Calculations on the reaction C4H9S* → C4H9* + S* at a full inhibitor layer of butanethiol (bound by BuSH → C4H9S* + ½ H2; 5.9 per nm²) on clean (100) surface of copper (simulation cell cross-section 1.01 nm²) with transition-state theory on optB88-vdW//r2SCAN+rVV10 (remark: r2SCAN+rVV10 missed its lab check on layers' densities and losses; with estimated vibrations) yield an Arrhenius activation energy for the forward reaction (250 °C) of 0.86 eV, a 250 °C rate constant in the forward direction, as log10(k/s⁻¹) of 5.2 and a log10 of the forward turnover frequency in s⁻¹ at 250 °C, neglecting the reverse reaction of 5.2.
Calculations on the reaction C8H17S* → C8H17* + S* at a full inhibitor layer of 1-octanethiol (bound by OctSH → C8H17S* + ½ H2; 6.1 per nm²) on clean (110) surface of tungsten (simulation cell cross-section 1.48 nm²) with transition-state theory on r2SCAN+rVV10 (remark: this method missed its lab check on layers' densities and losses; with estimated vibrations) yield an Arrhenius activation energy for the forward reaction (250 °C) of 0.68 eV, a log10(A/s⁻¹) for the forward reaction at 250 °C of 13.1, a 250 °C rate constant in the forward direction, as log10(k/s⁻¹) of 6.6 and a log10 of the forward turnover frequency in s⁻¹ at 250 °C, neglecting the reverse reaction of 6.6.
Calculations on the reaction C4H10N* → C4H9N + H* at a full inhibitor layer of butylamine (bound by BuNH2 → C4H10N* + ½ H2; 2.5 per nm²) on clean (0001) surface of ruthenium (simulation cell cross-section 1.57 nm²) with transition-state theory on optB88-vdW//r2SCAN+rVV10 (remark: r2SCAN+rVV10 missed its lab check on layers' densities and losses) yield an Arrhenius activation energy for the forward reaction (250 °C) of 0.71 eV, a 250 °C rate constant in the forward direction, as log10(k/s⁻¹) of 6.8, a log kb (base 10, backward reaction, s⁻¹) at 250 °C of 6.1, a −kB d ln k_des/d(1/T) of the gaseous product at 250 °C of 1.51 eV and a log10 of the desorption rate constant of the gaseous product in s⁻¹ at 250 °C of 4.6.
With transition-state theory on optB88-vdW//r2SCAN+rVV10, we obtain for the reaction C4H9S* → C4H8 + S* + H* at a full inhibitor layer of butanethiol (bound by BuSH + F* → C4H9S* + HF; 4.2 per nm²) on amorphous HfO2 with 6.7 F per nm² (1.19 nm² cell) (remark: r2SCAN+rVV10 missed its lab check on layers' densities and losses; one patch of a glass that a learned potential made; the slab has a lower form) an Arrhenius activation energy for the forward reaction (250 °C) of 2.07 eV, a 250 °C rate constant in the forward direction, as log10(k/s⁻¹) of -6.8, a log kb (base 10, backward reaction, s⁻¹) at 250 °C of 2.4, a −kB d ln k_des/d(1/T) of the gaseous product at 250 °C of 0.58 eV and a log10 of the desorption rate constant of the gaseous product in s⁻¹ at 250 °C of 10.7.
With transition-state theory on optB88-vdW//r2SCAN+rVV10, we obtain for the reaction C12H28NSi* → CH3* + C11H25NSi* at a full inhibitor layer of (dimethylamino)dimethyl(octyl)silane (bound by SiMe2(nOct)(NMe2) → SiC12H28N* + ½ H2; 1.1 per nm²) on bare TiN(100) (1.78 nm² cell) (remark: r2SCAN+rVV10 missed its lab check on layers' densities and losses; a higher saddle may lie on the way; the saddle may be that of another motion; with estimated vibrations) an Arrhenius activation energy for the forward reaction (250 °C) of 1.89 eV, a 250 °C rate constant in the forward direction, as log10(k/s⁻¹) of -5.2 and a log10 of the forward turnover frequency in s⁻¹ at 250 °C, neglecting the reverse reaction of -5.2.
With transition-state theory on rev-vdW-DF2//r2SCAN+rVV10, we obtain for the reaction C6H6N* + H* → aniline at a full inhibitor layer of aniline (bound by aniline + OH* → C6H6N* + H2O; 3.3 per nm²) on hydroxylated h-La2O3(0001) with 10.0 OH nm⁻² (simulation cell cross-section 1.20 nm²) (remark: r2SCAN+rVV10 missed its lab check on layers' densities and losses; the slab has a lower form; the surface has many forms, and lower ones may exist) an Arrhenius activation energy for the forward reaction (250 °C) of 0.60 eV, a 250 °C rate constant in the forward direction, as log10(k/s⁻¹) of 7.5 and a log kb (base 10, backward reaction, s⁻¹) at 250 °C of 11.3.
With transition-state theory on r2SCAN+rVV10, we obtain for the reaction CH3O3S* → CH3O2S* + O* at a full inhibitor layer of methanesulfonic acid (bound by MeSO3H → CH3SO3* + ½ H2; 5.9 per nm²) on clean (110) surface of molybdenum (simulation cell cross-section 1.54 nm²) (remark: this method missed its lab check on layers' densities and losses; with estimated vibrations) an Arrhenius activation energy for the forward reaction (250 °C) of 1.41 eV, a log10(A/s⁻¹) for the forward reaction at 250 °C of 13.5, a 250 °C rate constant in the forward direction, as log10(k/s⁻¹) of 0.0 and a log10 of the forward turnover frequency in s⁻¹ at 250 °C, neglecting the reverse reaction of 0.0.
With transition-state theory on rev-vdW-DF2//r2SCAN+rVV10, we obtain for the reaction C5H14NSi* → CH2* + C4H12NSi* at a full inhibitor layer of (dimethylamino)trimethylsilane (bound by SiMe3(NMe2) → SiC5H14N* + ½ H2; 1.8 per nm²) on bare Pt(111) (1.67 nm² cell) (remark: r2SCAN+rVV10 missed its lab check on layers' densities and losses; with estimated vibrations) an Arrhenius activation energy for the forward reaction (250 °C) of 0.68 eV, a 250 °C rate constant in the forward direction, as log10(k/s⁻¹) of 6.4 and a log10 of the forward turnover frequency in s⁻¹ at 250 °C, neglecting the reverse reaction of 6.4.